Calculated properties

| formula | space group | method | energy of formation [eV/atom] |
|---|---|---|---|
| vanadium tin oxide (VSnO2) | R-3m | PBEsol | -1.72 |
| ordered AlSe0.2S0.8 | Immm | PET-OMAD-S (machine-learned potential) | -0.57 |
| lithium calcium niobium oxide (Li2CaNb2O7) | I4/mmm | SCAN | -2.84 |
| Mo2Al3 | I4/mmm | MACE-MPA-0 (machine-learned potential) | -0.10 |